When an ordered monolayer of the sulfonic acid C18H38O3S (R-SO3H → RSO3* + H*, R = octadecyl, H* on a surface anion) on bare α-Al2O3(1-102) (4.11 molecules per nm², 1 per cell) is calculated with rev-vdW-DF2 (remark: this kind of calculation missed its lab check; such tilts were far too large), the chain tilt angle from the surface normal is 46 degrees.

When C at an interstitial site near the interface between (1-100)-oriented 4H-SiC and its SiO2 overlayer (1.0 Å into the amorphous SiO2 from interface 2, bonded to 1 C + 3 Si at charge +2, bonded to 1 C + 2 Si at charge -2) is calculated with HSE06 (remark: one site in one model; a metastable level; its depth differs with its charge; this method missed its lab check; includes rebonding), the optical charge-transition level from charge +2 to +1, relative to the 4H-SiC VBM is 1.98 eV, the reorganisation energy released in charge state +1 after vertical charge transition from +2 is 1.56 eV and the mass-weighted structural difference between the equilibrium geometries in charge states +2 and +1 is 2.1 amu^½ Å.

When a Zn atom (neighbours O at 1.92, 2.00 and 2.02 Å; H at 1.63 Å; nearest metal In at 3.05 Å; 1.63 Å from the defect) at an O vacancy holding one H (charge +1; as H on metal; the missing O was bonded to 3 In and 1 Zn; nearest metals In at 1.8 Å, Zn at 2.0 Å, In at 2.2 Å, Ga at 3.5 Å and Zn at 3.7 Å) in a-In–Ga–Zn–O with cation ratio In:Ga:Zn = 2:1:2 is calculated with LAK on r2SCAN geometries (remark: such values missed their lab check; a learned potential made the glass; includes a lasting rearrangement of the glass), the electric quadrupole interaction constant C_Q(⁶⁷Zn) is 18.0 MHz and the asymmetry parameter of the nuclear quadrupole interaction is 0.72.

When Cl on O's site in amorphous In-Ga-Zn oxide (In:Ga:Zn = 3:2:1) (at an O site originally bonded to Zn at 2.01 Å, In at 2.04 Å, In at 2.10 Å) is calculated with DD-PBE0 (remark: a learned potential made the glass; not checked against measurements; one site in one model), the Fermi level, counted upwards from the conduction band minimum, at which the ion takes two electrons and parts into a neutral O vacancy and a distant ion (charge +1) is 0.15 eV.

When a S interstitial in IrSi (space group Pnma) (under 1 bar each of H2S and H2, if no compound forms) is calculated with r2SCAN (remark: not checked against measurements), the log10 of the sulfur solubility (atoms per host atom) at 100 °C is -44.8, the log10 of the sulfur solubility (atoms per host atom) at 400 °C is -26.3 and the log10 of the sulfur solubility (atoms per host atom) at 800 °C is -17.6.

We ran r2SCAN+rVV10 on a C atom (bonded to O and 2 Co) of intact adsorbed dicobalt hexacarbonyl tert-butylacetylene on bare Ge(100), with buckled dimers (p(2×2)) (coverage 0.78 per nm²) (remark: partly dissociated, with a bond stretched by over 18%) and found that its C-O bond distance is 1.16 Å, its shortest C-Co bond distance is 1.87 Å, its longest C–Co bond is 2.03 Å and its height relative to the topmost heavy atom of the surface before adsorption is 3.9 Å.

When the reaction Zn-O + HCl → Zn-Cl + H-O of one molecule with one Zn-O bond in amorphous Zn2SiO4 (at one 2 Å bond picked as typical, with the attacked Zn bonded to 5 O, and the leaving O to 4 Zn at angles of 87°, 119° and 126° to the bond) is calculated with rev-vdW-DF2 on r2SCAN+rVV10 geometries (remark: the same calculation in r2SCAN+rVV10 missed its lab check on reaction energies; a learned potential made the glass; other bonds change too; the search is unsure in glasses with a metal; the molecule falls apart with no barrier; includes a lasting rearrangement of the glass), the reaction energy relative to the gas-phase molecule and the pristine glass (negative = exothermic) is 0.52 eV.

When the gas-phase protolysis Ir(CH2CHCHCH2)Cp + N2H4 → Ir(CH2CHCHCH2)(NH2NH) + CpH is calculated with PBE0-D3(BJ)//ωB97X-D3(BJ) (remark: the same calculation in ωB97M-V missed its lab check on transition metals' reaction enthalpies), the enthalpy change from reactants to products at 298 K is 151.2 kJ/mol.

When adsorbed CCCC(CF)O → adsorbed CCCC(C)O + adsorbed F on θ-CuAl2(101) with Al/Cu termination is calculated with r2SCAN+rVV10//rev-vdW-DF2 (remark: not checked against measurements; the surface itself rearranges), the reaction energy for separately adsorbed reactants and products is -2.12 eV.

We ran r2SCAN on an extra Nb atom in hydrogenated amorphous silicon nitride (SiN:H) with 20% H (charge +3, mean over cells' lowest sites) (remark: the glass is a bond-switching model; the guest binds to a flaw of the glass in some cells) and found that its electrons lost by Nb according to Bader charge analysis is 1.96 e and its net magnetic moment (spin) is 1.5 Bohr magnetons.

We ran rev-vdW-DF2 with spin-orbit coupling on SnSSe (Se-Sn-S from the top) on SnSe2 in the AbC AbC stacking (sites lettered from the bottom, anions in capitals, strained to a common lattice) (remark: not checked against measurements) and found that its calculated band gap is 0.43 eV.

We ran r2SCAN on N on O's site next to P on Si's site in HfSiO4 (space group I41/amd) (charge -2, atom: P with 1 N at 1.56 Å, 2 O at 1.63 Å and 1 Si at 2.29 Å, part of the defect) and found that its P Bader charge q (ground state) is 2.20 e.

We ran RPBE on r2SCAN geometries on vacancy-mediated Cu diffusion in NiSi2 (space group Fm-3m) (on Ni's site, paired with a vacancy of Ni) (remark: the same calculation in r2SCAN missed its lab check; an upper bound) and found that its extrinsic diffusion activation energy (fixed vacancy concentration) is 2.81 eV.

When RhCl3 + SiH3N(CH3)2 → Rh(N(CH3)2)Cl2 + SiH3Cl (ligand exchange, gas phase) is calculated with PBE0-D3(BJ)//ωB97X-D3(BJ) (remark: not checked against measurements; the saddle lies below the separated products; a ground state's spin is unsure; part of the path wasn't followed, so the barrier may be higher), the enthalpy barrier at 298 K for the singlet channel relative to the free reactants is -118.5 kJ/mol.

When the complex formed by a C-on-Si antisite and a Si vacancy in 3C-SiC (3C polytype, charge -1, spin 3/2, about Cs symmetry, nucleus: Si with 4 C at 1.83 to 1.91 Å, 5.13 Å from the atom with the most spin) is calculated with DD-PBE0 on HSE06 geometries, the Voronoi atomic spin population ρ is 0.007 electrons.

We ran r2SCAN on an O atom (bonded to 1 Ga and 3 Zn; 2.72 Å from the defect) at interstitial H (charge -1; as H on metal; nearest metals Zn at 1.7 Å, Zn at 1.7 Å, Zn at 2.6 Å, Ga at 2.7 Å and Zn at 2.7 Å) in amorphous Ga-Zn oxide (Ga:Zn = 1:2) (remark: not checked against measurements; a learned potential made the glass; usually not the lowest form at this charge; without the cell's charged background, about 0.2 eV higher per unit of positive charge; with the core hole its sign may differ) and found that its O 1s binding energy shift in the initial-state approximation, relative to the O mean in the pristine film is 0.13 eV and its O 1s binding energy shift without final-state effects, relative to the same atom in the absence of the defect is -0.12 eV.